{"formula": "tetragonal (P42/nmc) ZrO2 with La on 12.5% of the cation sites and Mo on 6.25% of the cation sites", "case": "stress-free, one quasi-random Zr26La4Mo2O64 cell", "xc": "r2SCAN+rVV10", "remark": "the tetragonal cell is distorted, and is tetragonal only on average", "mean Born effective charge of La [e]": 4.29, "mean Born effective charge of Zr [e]": 5.46, "mean Born effective charge of Mo [e]": 6.17, "mean Born effective charge of O [e]": -2.68}
{"formula": "monoclinic P21/c HfO2 co-doped with La (6.25%) and P (6.25%) on the cation sublattice", "case": "zero stress, one Hf28La2P2O64 special quasirandom structure (SQS)", "xc": "r2SCAN+rVV10", "mean Born effective charge of La [e]": 4.30, "mean Born effective charge of Hf [e]": 5.12, "mean Born effective charge of P [e]": 4.07, "mean Born effective charge of O [e]": -2.50}
{"formula": "tetragonal P42/nmc HfO2 with La and P substituting 3.12% and 3.12% of the cations, respectively", "case": "zero stress, one Hf30LaPO64 special quasirandom structure (SQS)", "xc": "r2SCAN+rVV10", "remark": "the tetragonal cell is distorted, and is tetragonal only on average", "mean Born effective charge of La [e]": 4.21, "mean Born effective charge of Hf [e]": 5.23, "mean Born effective charge of P [e]": 4.05, "mean Born effective charge of O [e]": -2.58}